We ran r²SCAN on HSE06 geometries on a complex of an interstitial hydrogen atom and a gallium vacancy defect in zinc blende GaAs (charge -1, spin 1/2, about Cs symmetry, nucleus: As with 4 Ga at 2.45 to 2.49 Å, 4.16 Å from the atom with the most spin, mean of 2 alike) (remark: probably depends on the cell's size) and found that its ⁷⁵As nuclear quadrupole coupling constant is 13.6 MHz and its local spin population from Voronoi analysis is 0.040 electrons.